Simulation summary

Calculations on a surface Cu atom (bonded to 9 Cu, and to C of the adsorbate; 0.1 Å above the adsorbate-free surface's top heavy atom; one of 2 alike) beside intact adsorbed tricarbonyl(1,3-cyclohexadiene)ruthenium on clean Cu(111) (adsorbate coverage of 1.14 per nm²) with PBEsol ΔSCF on r2SCAN+rVV10 geometries (remark: its lab check passed, but had no case like this; at best metastable, as a reacted form is lower) yield a Cu 2p3/2 core-level binding energy relative to EF (calibrated against one experimental peak) of 933.27 eV and a ΔEB(Cu 2p3/2) relative to the substrate line of 0.46 eV.